Simulation summary

Compound  System  Method  Remark  Result
atomic Rh adsorbed on RhSi(011) (MnP-type, indexed with b < a < c, Si termination) pre-dosed to 7.6 Cl per nm²  lateral cell area: 1.58 nm²  rev-vdW-DF2  this method missed its lab check on clean surfaces; the surface itself rearranges  formation energy with solid elemental Rh as reference 0.23 eV; adsorption energy difference from the bare surface (positive if weaker) -0.47 eV
Ru(cyclo[CCHCHCHCH]) adsorbed on Ru/Si-terminated CsCl-type RuSi(110) precovered with 14.4 Si per nm²  lateral cell area: 0.97 nm²  RPBE//rev-vdW-DF2  the same calculation in rev-vdW-DF2 missed its lab check on clean surfaces; the surface itself rearranges; the layer rearranges into a higher form than its reference, and a lower one may exist; an adsorbed state may be short-lived  formation energy E_f with respect to solid ruthenium and gaseous CH4 and H2 6.33 eV; adsorption energy difference from the bare surface (positive if weaker) -1.25 eV
CH3N(CH3)CH2CH2N(CH2)CH2 adsorbed on the Co/Si-terminated CoSi2(110) surface  -  optB88-vdW//rev-vdW-DF2  the same calculation in rev-vdW-DF2 missed its lab check  formation energy relative to CH4(g), NH3(g) and H2(g) 4.86 eV
interstitial H in amorphous In-Ga-Zn oxide (In:Ga:Zn = 10:1:1)  mean over 10 sites with 3 In around the hydroxyl's O, Fermi level at the conduction band minimum, against ½H2  HSE06  a learned potential made the glass; not checked against measurements  E_form, charge state +1 -1.15 eV
vacancy-trapped H atom on an O site in amorphous In–Ga–Sn–Zn–O, In:Ga:Sn:Zn = 2:1:1:2  averaged over sites, E_F = CBM, ½O2 and ½H2 references  r2SCAN  a learned potential made the glass; not checked against measurements; some of its traps are shallow in r2SCAN, and may ionise in a larger cell; at some sites another trap is over 1 eV lower  E_form, charge state -1 4.94 eV
SiHBr2* on tetragonal MoSi2(110) (Mo/Si termination)  -  rev-vdW-DF2  this method missed its lab check; some starts fell apart, so it may be short-lived  formation energy relative to HBr(g), SiH4(g) and H2(g) -3.50 eV
AlH(CH3) adsorbed on Al-terminated RuAl(100) precovered with 1.9 chd per nm²  1.61 nm² cell, chd: 1,3-cyclohexadiene  RPBE//rev-vdW-DF2  the same calculation in rev-vdW-DF2 missed its lab check on clean surfaces  formation energy relative to Al(s) and CH4(g) 0.54 eV
HCOO adsorbed on Mo(110) precovered with 7.1 CO per nm²  1.12 nm² cell  optB88-vdW//rev-vdW-DF2  the same calculation in rev-vdW-DF2 missed its lab check on clean surfaces  formation energy relative to H2O(g), CH4(g) and H2(g) 0.00 eV; adsorption energy difference from the bare surface (positive if weaker) 0.25 eV
interstitial H near the interface of Al2O3 on cation-terminated In0.5Ga0.5As(001)  4.4 Å into the amorphous Al2O3 from interface 1, the upper cation-terminated (001) face of In0.5Ga0.5As against Al2O3, bonded to 1 O at charge +1, bonded to 1 Al at charge -1, Fermi level at the VBM of In0.5Ga0.5As, against H2 molecules  HSE06  one site in one model; not checked against measurements  E_form(q = 0) 2.32 eV; E_form(q = -1) 1.62 eV
O vacancy near the amorphous SiO2/β-Ga2O3(-201) interface  3.1 Å into the amorphous SiO2 from interface 2, at a site bonded to 2 Si, Fermi level at the VBM of β-Ga2O3, against O2 molecules  r2SCAN  one site in one model; not checked against measurements  E_form(q = 0) 5.43 eV
CHC(C)OH adsorbed on Ir(100)  -  optB88-vdW//rev-vdW-DF2  the same calculation in rev-vdW-DF2 missed its lab check  formation energy relative to CH4(g), H2O(g) and H2(g) 3.04 eV
Pt(CH3)3Cp adsorbed on Si-terminated PtSi(011) (axes b < a < c) precovered with 3.8 N(CH3)2 per nm²  lateral cell area: 1.58 nm²  optB88-vdW//rev-vdW-DF2  the same calculation in rev-vdW-DF2 missed its lab check on clean surfaces  formation energy (against Pt(CH3)3Cp(g)) -0.72 eV
atomic Ni adsorbed on Ni/Si-terminated NiSi(010) (axes b < a < c)  -  r2SCAN+rVV10//rev-vdW-DF2  the same calculation in rev-vdW-DF2 missed its lab check  formation energy with solid elemental Ni as reference -0.46 eV
interstitial H near the interface of pseudomorphic In0.5Ga0.5As on InP(001)  3.1 Å into the In0.5Ga0.5As from interface 1, bonded to 1 As at charge +1, bonded to 1 Ga at charge -1, Fermi level at the VBM of In0.5Ga0.5As, against H2 molecules  HSE06  one site in one model; not checked against measurements  E_form(q = +1) 0.61 eV; E_form(q = 0) 1.71 eV
SiCl3 adsorbed on Ni-terminated δ-Ni2Si(100) (axes b < a < c) precovered with 5.7 SiCl per nm²  lateral cell area: 1.05 nm²  RPBE//rev-vdW-DF2  the same calculation in rev-vdW-DF2 missed its lab check on clean surfaces; the layer rearranges into a higher form than its reference, and a lower one may exist  formation energy relative to HCl(g), SiH4(g) and H2(g) -0.95 eV; adsorption energy difference from the bare surface (positive if weaker) 1.86 eV
NiCp adsorbed on Si-terminated NiSi2(111) precovered with 15.6 Ni per nm²  lateral cell area: 1.15 nm²  optB88-vdW//rev-vdW-DF2  the same calculation in rev-vdW-DF2 missed its lab check on clean surfaces  formation energy E_f with respect to solid nickel and gaseous CH4 and H2 4.71 eV
H_i defect in amorphous In-Si oxide, cation ratio In:Si = 5:1  average over sites, Fermi energy at the conduction band bottom, with respect to ½H2  HSE06  a learned potential made the glass; not checked against measurements; some of its traps are shallow in r2SCAN, and may ionise in a larger cell  E_form, charge state -1 0.45 eV
O-site N in amorphous In-Zn mixed oxide ([In]:[Zn] = 1:5)  O site with bond lengths of 2.08, 2.08 Å (O–Zn) and 2.20, 2.31 Å (O–In) before defect formation, ε_F at the CBM, μ = ½E(N2) and ½E(O2)  DD-PBE0  a learned potential made the glass; not checked against measurements, and a related check on crystals missed; one site in one model; includes a lasting rearrangement of the glass  E_form, charge state +1 5.40 eV
N interstitial near the SiO2/Si3N4 interface  1.7 Å into the amorphous SiO2 from interface 1, bonded to 3 Si at charge +1, bonded to 2 Si at charge -3, Fermi level at the VBM of amorphous Si3N4, against N2 molecules  r2SCAN  one site in one model; includes a wider rearrangement of the stack; its depth differs with its charge; not checked against measurements  E_form(q = -1) 4.28 eV
a Si vacancy near the interface of nitrided SiO2 on Si0.75Ge0.25(110) strained to Si  8.5 Å into the Si0.75Ge0.25 from interface 1, at a site bonded to 3 Ge + 1 Si, Fermi level at the VBM of Si0.75Ge0.25, against Si  HSE06  one site in one model; not checked against measurements  E_form(q = +2) 3.75 eV; E_form(q = +1) 3.51 eV; E_form(q = 0) 3.39 eV; E_form(q = -1) 3.91 eV; E_form(q = -2) 4.72 eV; E_form(q = -3) 5.86 eV
near-interfacial V_O in Si0.75Ge0.25(001)/SiO2/HfO2 (Si0.75Ge0.25 pseudomorphic to Si)  1.3 Å into the amorphous SiO2 from interface 1, the upper (001) face of Si0.75Ge0.25 against SiO2, at a site bonded to 2 Si, Fermi level at the VBM of Si0.75Ge0.25, against O2 molecules  HSE06  one site in one model; not converged with the cell's size; not checked against measurements  E_form(q = +2) 6.77 eV; E_form(q = +1) 6.92 eV
Al(Me-amd)Cl adsorbed on Al-terminated NiAl(100)  Me-amd: N,N'-dimethylacetamidinate  RPBE//rev-vdW-DF2  the same calculation in rev-vdW-DF2 missed its lab check  E_form (ref. Al(s), CH4(g), NH3(g), HCl(g), H2(g)) 1.93 eV
silicon vacancy close to the interface between an Al2O3 overlayer and 4H-SiC(0001)  0.8 Å into the 4H-SiC from interface 1, the Si face, (0001), of 4H-SiC against Al2O3, at a site bonded to 3 C + 1 O, Fermi level at the VBM of 4H-SiC, against Si  r2SCAN  one site in one model; includes a wider rearrangement of the stack; not checked against measurements  E_form(q = -2) 10.30 eV
CH2CC adsorbed on Al/Cu-terminated θ-CuAl2(101)  -  optB88-vdW//rev-vdW-DF2  the same calculation in rev-vdW-DF2 missed its lab check  ΔE_f [CH4(g)/H2(g) reference] 4.17 eV